Q: What does DFT-r2SCAN give for a (001)-oriented surface of Ca-Pd-In compound Ca5Pd2In (I4/mcm) (terminated by a half layer of In over 2 Ca)?
A: The WF is 3.6 eV.

Task: estimate the DFT-r2SCAN result for the (001) surface of TiCuSi2 (P4/nmm) (ending in 2 Cu over Si).
Answer: WF 4.8 eV

Q: What does DFT-r2SCAN give for a (001)-oriented surface of scandium cobalt silicide (Sc3Co2Si4) (C2/m) (terminated by Sc over Co)?
A: The WF is 3.3 eV.

Q: What does DFT-r2SCAN give for the (100) surface of Mg5Rh (C2/m) (ending in Mg over Mg and MgRh)?
A: The WF is 3.0 eV.

Task: estimate the DFT-r2SCAN result for the (11-20) surface of ErMgPd (P-62m) (ending in half a plane of Mg over 2 Er).
Answer: WF 3.0 eV

Q: What does DFT-r2SCAN give for a (100)-oriented surface of Sr-Mg-Al compound SrMg9Al2 (I4_1/amd) (terminated by a half layer of SrMgAl over 2 Mg)?
A: The WF is 3.5 eV.

Task: estimate the DFT-r2SCAN result for the (10-10) surface of WNiP2 (P63/mmc) (ending in P over WNi).
Answer: WF 5.1 eV

Q: What does DFT-r2SCAN give for the (111) surface of YPd2In (Fm-3m) (ending in Pd over Y)?
A: The WF is 3.8 eV.

Q: What does DFT-r2SCAN give for a (0001)-oriented surface of calcium zirconium ruthenium oxide (CaZrRuO6) (P-31c) (terminated by Ca over 3 O)?
A: The WF is 5.6 eV.

Task: estimate the DFT-r2SCAN result for a (001)-oriented surface of lanthanum platinum copper silicide (La2Pt3CuSi4) (P-4m2) (terminated by a half layer of La over Si).
Answer: WF 2.3 eV

Task: estimate the DFT-r2SCAN result for the (111) surface of C15 ScIr2 (Fd-3m) (ending in 3 Ir over Sc).
Answer: WF 5.5 eV

Q: What does DFT-r2SCAN give for a (100)-oriented surface of lanthanum niobium oxide (La3Nb8O24) (C2/m) (terminated by a half layer of O over Nb2O2)?
A: The WF is 3.5 eV.